First-principles data

Within r2SCAN meta-GGA, the Σ17 (530)[001] symmetric tilt boundary of a rock-salt MgO bicrystal (remark: not checked against measurements; a lower structure may exist) is found to have a grain boundary energy of 1.910 J/m² and an excess volume per area of 1.47 Å.